* IrTi₂ (space group #227): r2SCAN meta-GGA density of states within about 0.4 eV of the Fermi energy 1.113 states/eV per atom
* BaPb3 (space group R-3m): WC density of states within about 0.4 eV of the Fermi energy 0.510 states/eV per atom
* CrN₄Ta₄W₃ (space group #107), +3% biaxial strain in the (001) plane: HISS density of states within about 0.4 eV of the Fermi energy 0.241 states/eV per atom, strain energy 47.25 meV per atom, mean in-plane stress (negative in compression) 20.41 GPa
* AsCu₃S₄ (space group #42): WC density of states within about 0.4 eV of the Fermi energy 0.228 states/eV per atom
* Se₈VW₃ (space group #25): DFT-LDA density of states within about 0.4 eV of the Fermi energy 0.320 states/eV per atom
* CoIn2 (space group Fddd), at 2.5 GPa: r2SCAN+rVV10 density of states within about 0.4 eV of the Fermi energy 0.844 states/eV per atom
* Cu₉GeIn₂ (space group #123), +2% biaxial strain in the (110) plane, other dimensions held: HISS+SOC density of states within about 0.4 eV of the Fermi energy 0.252 states/eV per atom, strain energy 8.765 meV per atom, mean in-plane stress (negative in compression) 4.823 GPa
* ZrSn3S5Te3 (space group P3m1), at 0.5 GPa: HSE06+D3(BJ) density of states within about 0.4 eV of the Fermi energy 0.150 states/eV per atom
* FePt5 (space group Cmmm), spins ferromagnetic: N12 density of states within about 0.4 eV of the Fermi energy 1.042 states/eV per atom, near-EF spin polarization -25.53 %, maximum atom-resolved spin moment 3.050 μB
* Ag₃Ba₃CaPd₃Sr₂ (space group #5), -1% biaxial strain in the (100) plane: r2SCAN meta-GGA density of states within about 0.4 eV of the Fermi energy 0.484 states/eV per atom, strain energy 1.218 meV per atom, mean in-plane stress (negative in compression) -0.649 GPa
* Al₈Fe₉In₄ (space group #1), +1.5% biaxial strain in the (100) plane: DFT (PBEsol) density of states within about 0.4 eV of the Fermi energy 0.627 states/eV per atom, near-EF spin polarization -38.00 %, maximum atom-resolved spin moment 2.131 μB, strain energy 4.860 meV per atom, mean in-plane stress (negative in compression) 3.454 GPa
* AuCu3-type Al₃Pu, +4.5% biaxial strain in the (001) plane, other dimensions held: HSE06 hybrid DFT density of states within about 0.4 eV of the Fermi energy 0.330 states/eV per atom
* AlGa₃Mg₂Pt₄ (space group #15): r2SCAN meta-GGA density of states within about 0.4 eV of the Fermi energy 0.328 states/eV per atom, E − E(Fmm2 ordering) -0.910 meV per atom
* ScBi3Ru2O9 (space group C2/m), at 15 GPa: DFT (PBEsol) density of states within about 0.4 eV of the Fermi energy 0.482 states/eV per atom, near-EF spin polarization -13.10 %, maximum atom-resolved spin moment 0.349 μB
* Hf₃O₁₂RuSr₄ (space group #123): r2SCAN meta-GGA density of states within about 0.4 eV of the Fermi energy 0.101 states/eV per atom, near-EF spin polarization -80.16 %, maximum atom-resolved spin moment 1.590 μB
* CoN₅Zr₄ (space group #87), spins ferromagnetic: rev-vdW-DF2 density of states within about 0.4 eV of the Fermi energy 0.322 states/eV per atom, near-EF spin polarization -16.91 %, maximum atom-resolved spin moment 2.034 μB
* Co₂CuNbTi (space group #40): GAM density of states within about 0.4 eV of the Fermi energy 0.966 states/eV per atom
* CoFeMnPt (space group #44), -3.6% uniaxial strain along [100]: DFT-LDA density of states within about 0.4 eV of the Fermi energy 1.435 states/eV per atom, maximum atom-resolved spin moment 2.110 μB
* MnPd₈Pt₂ (space group #12), no spin: N12 density of states within about 0.4 eV of the Fermi energy 1.692 states/eV per atom
* Ru2Co3Si10 (space group R-3m), at 7.5 GPa: vdW-DF-C09 density of states within about 0.4 eV of the Fermi energy 0.372 states/eV per atom
* Ag₃MnSe₄ (space group #121), no spin: DFT-LDA density of states within about 0.4 eV of the Fermi energy 0.656 states/eV per atom
* O₂SSc₆Zr₃ (space group #12), +6.75% shear strain between [001] and [010]: HSE06 hybrid DFT density of states within about 0.4 eV of the Fermi energy 0.608 states/eV per atom, strain energy 13.68 meV per atom, shearing stress (τ) 3.437 GPa
* HfInRhRu (space group #129): r2SCAN-L (remark: doubtful) density of states within about 0.4 eV of the Fermi energy 0.234 states/eV per atom
* Cd₆S₃Se₄Sn (space group #8), +1% biaxial strain in the (001) plane: DFT (PBEsol) density of states within about 0.4 eV of the Fermi energy 0.085 states/eV per atom, strain energy 1.352 meV per atom, mean in-plane stress (negative in compression) 1.139 GPa
* Cu₂MgO₃ (space group #59), +1% uniaxial strain along [100], other dimensions held: DFT (PBEsol) (remark: doubtful: the average over energy may be far from the value at the Fermi level itself, and can even change the other way) density of states within about 0.4 eV of the Fermi energy 0.360 states/eV per atom
* SSc₅Se₄Si (space group #12), -2% biaxial strain in the (001) plane: v2-sregTM density of states within about 0.4 eV of the Fermi energy 0.235 states/eV per atom
* B₆Mn₂₃ (space group #225), at 1.5 GPa: r2SCAN meta-GGA (remark: doubtful) density of states within about 0.4 eV of the Fermi energy 0.722 states/eV per atom, near-EF spin polarization 4.35 %, maximum atom-resolved spin moment 3.476 μB
* AuSnZr (space group #62): SCAN+rVV10 density of states within about 0.4 eV of the Fermi energy 0.415 states/eV per atom
* Al₂HfTi₂Zn₂ (space group #12), +1.5% biaxial strain in the (001) plane: r2SCAN+SOC (remark: doubtful: the average over energy may be far from the value at the Fermi level itself, and can even change the other way) density of states within about 0.4 eV of the Fermi energy 0.700 states/eV per atom
* In2Al6N5As3 (space group P3m1): rSCAN density of states within about 0.4 eV of the Fermi energy 0.142 states/eV per atom
* Lu₆Se₅ (space group #12): DFT (PBEsol) density of states within about 0.4 eV of the Fermi energy 0.522 states/eV per atom
* As₂IrMnSr (space group #22), +0.8% uniaxial strain along [001]: optPBE-vdW density of states within about 0.4 eV of the Fermi energy 0.529 states/eV per atom, maximum atom-resolved spin moment 2.710 μB, strain energy 0.103 meV per atom, σ (uniaxial, tension positive) 0.340 GPa